We ran r²SCAN+D3(BJ) on Zr3TiSe2Te6 (P2/m) and found that its cell length a is 9.418 Å, its unit cell dimension b is 3.883 Å, its unit-cell parameter c is 9.473 Å, its D_calc is 5.969 g/cm^3, its average nearest-neighbor distance is 2.759 Å and its β (conventional cell) is 90.88 degrees.